Computed values

Compound  Space group  System  Method  Remark  Result
Mg2Ag3In  P-3m1  (10-10) surface, 8.1 Å film  PET-OMAD-S (machine-learned potential)  -  surface energy 0.87 J m-2
monoclinic LiSeAsS  Cm, No. 8  -  GGA-PBEsol  -  a 5.351 Å; length of lattice vector b 5.297 Å; length of lattice vector c 5.548 Å; crystallographic density Dx 4.078 g/cm3; average nearest-neighbor distance 2.389 Å; lattice angle β of the conventional cell 92.66 degrees
rhombohedral Sb10Se3  R-3m, No. 166  Br substituting for Se (Br_Se) (6-fold site), 1 of 12 replaced  r2SCAN+D3(BJ)  -  DOS near EF (about ±0.4 eV) 0.195 states/eV per atom
La4IrPdTe2  P2/m  neutral La vacancy (next to 1 Ir, 2 Pd and 3 Te), 32-atom cell  vdW-DF2  -  DOS near EF (about ±0.4 eV) 0.641 states/eV per atom
trigonal Zr3RuRh2  P-3m1, No. 164  -  HSE  -  DOS near EF (about ±0.2 eV) 0.696 states/eV per atom
ScHfIr2  -  (100) film, ~9 Å thick ({110} of the parent cubic lattice), outermost Ir replaced by Pt  HSE  -  workfunction 4.08 eV
orthorhombic NbRhNi2  Pmmn, No. 59  -  r²SCAN  -  a 4.246 Å; length of lattice vector b 5.261 Å; length of lattice vector c 4.617 Å
Ag3PTe4  Pmn21  (100) surface, 8.7 Å film  HSE  -  valence band maximum below the vacuum level 4.86 eV
ZrSnTeS3  -  sheet  HSE12s  doubtful: this k-mesh is coarse for a metal  workfunction 5.78 eV
rhombohedral HfZr3S8  R-3m, No. 166  sheet, thickness 1 layer  rVV10  doubtful: it includes the strain energy of another functional's geometry  formation energy -1.59 eV/atom
(100)-oriented tetragonal PtNi2Cu5 surface  I4/mmm, No. 139  5.4-Å-thick slab  HISS  doubtful  workfunction 4.52 eV
(101)-oriented tetragonal NbRu3Ge2 surface  P4/mmm, No. 123  11.4-Å-thick slab  r²SCAN  -  workfunction 4.53 eV